Computed values

* RuNbO4 in Cmmm: HSE06 hybrid DFT largest local spin magnetic moment μ<sub>spin</sub> 0.620 Bohr magnetons
* Na2Co3PdO6 in C2/m: PBE+U largest local spin magnetic moment μ<sub>spin</sub> 2.650 Bohr magnetons
* MnNi in No. 123, uniaxial strain ∥ [001]: -0.75%: r2SCAN meta-GGA largest local spin magnetic moment μ<sub>spin</sub> 3.324 Bohr magnetons
* MnK<sub>2</sub>PI in No. 46, biaxial ε<sub>∥</sub> = +3%, (100) plane: DFT (PBE) (remark: not the ground state) largest local spin magnetic moment μ<sub>spin</sub> 3.975 Bohr magnetons, ΔE vs. the undeformed cell 5.869 meV per atom, mean in-plane normal stress in the tension-positive convention 0.851 GPa
* hexagonal GdCl<sub>3</sub>: r2SCAN meta-GGA largest local spin magnetic moment μ<sub>spin</sub> 6.766 Bohr magnetons
* FeVI<sub>6</sub>, 2D slab: RPBE largest local spin magnetic moment μ<sub>spin</sub> 3.542 Bohr magnetons
* Ag2GaVTe4 in I-4: BLYP largest local spin magnetic moment μ<sub>spin</sub> 2.058 Bohr magnetons
* V<sub>2</sub>Cu<sub>3</sub>O<sub>8</sub> in No. 2: r2SCAN meta-GGA largest local spin magnetic moment μ<sub>spin</sub> 0.610 Bohr magnetons
* Fe<sub>4</sub>Li<sub>2</sub>OF<sub>8</sub> in No. 9: PBE+U largest local spin magnetic moment μ<sub>spin</sub> 3.770 Bohr magnetons
* FeKBO<sub>3</sub> in No. 19: PBE+U largest local spin magnetic moment μ<sub>spin</sub> 3.730 Bohr magnetons
* NiB2O4F in P32: PBE+U largest local spin magnetic moment μ<sub>spin</sub> 1.730 Bohr magnetons
* CoLiO8Re2 in #15: PBE+U largest local spin magnetic moment μ<sub>spin</sub> 2.310 Bohr magnetons